With r²SCAN + T-matrix and Boltzmann transport, we obtain for N-site F in gallium nitride (defects of charge +2 at 1×10²⁰ cm⁻³, no scattering by free electrons or holes, mean over crystal directions) (remark: this method missed its lab check on dopants that give free carriers; the defect's scattering is probably a little low) a LTC at 300 K with the defect modelled solely by changes in interatomic force constants of 119 W m-1 K-1.
With HSE06 + Boltzmann transport with a constant mean free path, we obtain for PtIn2 [Fm-3m] (r2SCAN structure) (remark: the same calculation in r2SCAN missed its lab check) a 295 K Hall concentration (unsigned, from the mean Hall coefficient) of 9.61 ×10²² cm⁻³ and a Hall mobility per nanometre of carrier mean free path (T = 295 K) of 0.689 cm2/V·s.
With r²SCAN+rVV10, we obtain for a Si atom (bonded to 2 F, and to O of the surface) of intact adsorbed SiF2 on amorphous SiO2 with 4.1 OH groups/nm² (θ = 0.69 nm⁻²) (remark: one small patch, and a learned potential made the glass; the surface is metastable, as it has a lower form; at best metastable, as a reacted form is lower) a distance from Si to its nearest bonded F neighbour of 1.63 Å, a length of the longest silicon–fluorine bond of 1.68 Å, a Si(adsorbate)-O(surface) bond distance of 2.02 Å and a height above the topmost non-hydrogen atom of the adsorbate-free surface of 1.7 Å.
Calculations on the reaction C2* → 2 C* on Si-terminated C54-TiSi2(111) with optB88-vdW//rev-vdW-DF2 (remark: the same calculation in rev-vdW-DF2 missed its lab check) yield an activation energy (E_a) relative to the adsorbed reactant state of 0.94 eV.
Calculations on polar Pca2₁ ZrO2 containing Y on 6.25% of cation sites together with compensating O-site vacancies on 1.56% of O sites (uniform switching through the tetragonal structure, (111) film, ε_biax = -2%, one quasirandom Zr30Y2O63 cell) with r²SCAN+rVV10 (remark: this method missed its lab check; real films switch at far lower fields) yield a theoretical intrinsic coercivity from the steepest slope of the polarization-reversal path, forward of 8.0 MV/cm and an E_c,int from the path's maximum slope, backward direction of 6.0 MV/cm.
With RPBE, we obtain for Ta-site Co in theta-tantalum nitride (remark: not checked against measurements) a relaxation volume of -2.6 Å³, a solute local moment of 0.0 μB, a defect-induced change in total magnetic moment of 0.0 μB, a slope of the defect formation energy versus biaxial strain in the (001) plane (tensile positive) of 52 meV/% and a formation energy change per unit tensile strain under [100] uniaxial stress of 19 meV/%.
Calculations on the gas-phase dissociative ionization e⁻ + BCl(OEt) → BCl⁺ + OEt + 2 e⁻ with B2GP-PLYP-D3(BJ)//ωB97X-D3(BJ) (remark: not checked against measurements; a structure keeps a stray imaginary mode) yield a thermochemical threshold E_th(0 K) of 13.99 eV.
With r²SCAN+rVV10, we obtain for a free-standing (001) film of 6 cation layers cut from polar orthorhombic (Pca21) ZrO2 (polar axis c, 1×2 cell, with 2 × (OH⁻ added on the positive face and H⁺ added on the negative face), doped with 1 Sr for Zr and 1 O vacancy per 53 Å² cell, dopants in the middle layers) (remark: not checked against measurements) an ECN_av(Sr) of 6.0, an average Sr bond length of 2.408 Å, an average Bader charge of Sr of 1.59 e, a shortest Sr–V_O distance of 3.13 Å and an average change in bond vectors far from the dopants of 0.14 Å.
With HSE06 ΔSCF on r²SCAN+rVV10 geometries, we obtain for a Cl atom (in Cl3Hf; bonded to Hf, and to Hf of the surface) of the adsorbed product of the step O-H* + HfCl4 → O-HfCl3* + HCl on amorphous HfO2 with 6.7 OH groups/nm² (θ = 0.84 nm⁻²) (remark: not checked against measurements; one small patch, and a learned potential made the glass; the product may have lower forms) a Cl 2p3/2 binding energy shift relative to Cl bonded to Hf in gas-phase HfCl4 of -2.86 eV.
Calculations on e + AsCl2(NCO) → Cl + AsCl(NCO)+ + 2e (dissociative ionization, gas phase) with r²SCAN-D4//ωB97X-D3(BJ) (remark: not checked against measurements) yield a thermochemical threshold E_th(0 K) of 11.55 eV.
Calculations on a Zn atom (neighbours O at 1.95, 2.07, 2.28 and 2.48 Å; H at 1.59 Å; nearest metal Zn at 3.13 Å; 1.59 Å from the defect) at interstitial H (charge -1; as H on metal; nearest metals Zn at 1.6 Å, Ga at 2.6 Å, Zn at 2.6 Å, Zn at 3.0 Å and Ga at 3.1 Å) in amorphous Ga-Zn oxide (Ga:Zn = 1:1) with LAK ΔSCF on r²SCAN geometries (remark: not checked against measurements; a learned potential made the glass; usually not the lowest form at this charge; without the cell's charged background, about 0.2 eV higher per unit of positive charge) yield a Zn 2p chemical shift in binding energy, referenced to the average of all Zn sites in the defect-free film of -0.27 eV.
Calculations on polar Pca2₁ Hf0.25Zr0.75O2 containing Sc on 6.25% of cation sites together with compensating O-site vacancies on 1.56% of O sites (at zero stress, single quasirandom Zr23Hf7Sc2O63 supercell without domain walls, tensor axes: 1 long axis, 3 along P (P = 0 in fluorite)) with r²SCAN+rVV10 (remark: not checked against measurements) yield a stiffness matrix element C44 of 83 GPa, a stiffness matrix element C55 of 84 GPa and a stiffness matrix element C66 of 118 GPa.
With binary-encounter-Bethe (BEB) theory on Hartree-Fock orbitals with an ωB97M-V threshold, we obtain for gaseous NbF5 (name: niobium pentafluoride) (remark: not checked against measurements; Hartree-Fock's electronic state may differ from DFT's) an electron-impact ionisation rate coefficient for Maxwellian electrons at kT = 2 eV of 1e-17 m³/s, an electron-impact ionisation rate coefficient for Maxwellian electrons at kT = 3 eV of 2.1e-16 m³/s, an electron-impact ionisation rate coefficient for Maxwellian electrons at kT = 5 eV of 2.9e-15 m³/s and an electron-impact ionisation rate coefficient for Maxwellian electrons at kT = 10 eV of 2.7e-14 m³/s.
With HSE06 ΔSCF on r²SCAN geometries, we obtain for the nearest metal to an H on metal at an O vacancy holding two H (charge 0) in amorphous In-Ga oxide (In:Ga = 1:1) (remark: not checked against measurements; a learned potential made the glass; some sites include a lasting rearrangement of the glass) a ΔE_B(Ga 2p) relative to the Ga average in the defect-free film (mean of 6 sites where the atom is Ga) of -0.11 eV, a lowest Ga 2p binding energy shift among 6 Ga sites with respect to the Ga average in the defect-free film of -0.45 eV, a maximum ΔE_B(Ga 2p) over 6 Ga-occupied sites, referenced to the mean for Ga in the defect-free film of 0.14 eV and a site-to-site variation (1σ) in the Ga 2p core-level shift across the 6 sites where the atom in question is Ga of 0.23 eV.
Calculations on Cd-site Cu in cadmium telluride (Δμ_i = 0 for all elements, relative to the elemental phases) with r²SCAN+rVV10 with HSE06 band edges (remark: not checked against measurements) yield a formation energy for E_F in the middle of the band gap of 1.27 eV and a stable charge state q at midgap E_F of -1 e.
Calculations on a Ga atom (bonded to 4 O; 3.59 Å from the defect) at an O vacancy holding one H (charge +1; as H on metal; the missing O was bonded to 1 In and 3 Zn; nearest metals Zn at 1.9 Å, Zn at 2.0 Å, In at 2.0 Å, Zn at 2.8 Å and Zn at 3.3 Å) in amorphous InGaZnO4 with r2SCAN (remark: not checked against measurements; a learned potential made the glass; includes a lasting rearrangement of the glass; without the cell's charged background, about 0.2 eV higher per unit of positive charge; with the core hole its sign may differ) yield an initial-state Ga 1s core-level binding energy shift relative to the Ga average in the defect-free film of -0.19 eV and a Ga 1s binding energy shift in the initial-state approximation, relative to the same atom without the defect of 0.04 eV.